DFT results

* BaCaCuN (space group Cmcm, no. 63): r2SCAN Hill-averaged shear modulus GH 24.82 GPa, Hill-averaged Young's modulus 62.46 GPa, ν (Hill average) 0.259, polycrystalline longitudinal sound velocity 4.108 km/s, S-wave velocity of the polycrystalline material 2.345 km/s, Debye temperature derived from elastic moduli 271.0 K
* Ba2OTe (space group P4/nmm, no. 129), Sb replacing Te, 12.5% Sb doping: PBEsol total spin moment per cell 1 Bohr magnetons, maximum local spin moment 0.243 Bohr magnetons
* Cd2Hg4S5Te (space group P3, no. 143): PET-OMat-S (machine-learned potential) Hill-averaged shear modulus GH 15.29 GPa, Hill-averaged Young's modulus 41.38 GPa, elastic constant C11 68.63 GPa, elastic constant C12 40.10 GPa, elastic constant C13 31.77 GPa, elastic constant C33 78.56 GPa
* HfV2WN2 (space group P4mm, no. 99), P replacing N (next to 4 Hf, 1 V and 1 W), 12.5% P doping: LDA electronic density of states near the Fermi level (within about 0.4 eV) 0.582 states/eV per atom
* CaAu2In(10-10) slab (space group P63/mmc, no. 194), 4.1 Å thick: optB88-vdW (remark: doubtful: it includes the strain energy of another functional's geometry) surface energy 1.06 J/m^2
* ordered Zr0.25Ti0.75N(100) slab (space group I4/mmm, no. 139), 4.3 Å thick: PBEsol+DMFT maximum long-time d-shell magnetic moment in the paramagnetic phase 0.114 Bohr magnetons, largest instantaneous d-shell magnetic moment 1.442 Bohr magnetons, ratio of the quasiparticle effective mass to the band mass 1.190
* Ba3Sr (space group Cmcm), (001) surface, 6.8 Å film: HSE06 work function Φ 2.34 eV
* TiV3In2 (space group Amm2, no. 38): LDA electronic density of states near the Fermi level (within about 0.4 eV) 1.148 states/eV per atom
* Hf4NiSi (space group I422, no. 97), Pt replacing Ni, 1 of 4 replaced: HISS (remark: doubtful: the average over energy may be far from the value at the Fermi level itself, and can even change the other way) electronic density of states near the Fermi level (within about 0.4 eV) 0.704 states/eV per atom
* TiVFeCo (space group F-43m, no. 216), Zr replacing Ti, 1 of 8 replaced: r2SCAN (remark: doubtful) electronic density of states near the Fermi level (within about 0.4 eV) 0.790 states/eV per atom, spin polarization near the Fermi level 49.28 %, total spin moment per cell 14.1 Bohr magnetons, maximum local spin moment 1.708 Bohr magnetons
* bismuth(III) oxide(010) slab (space group Pbcn, no. 60), 5.2 Å thick: r2SCAN ionization energy 5.22 eV
* Sc2Au3Ag(110) slab (space group P4mm, no. 99), 5.0 Å thick: r2SCAN+SOC work function Φ 4.03 eV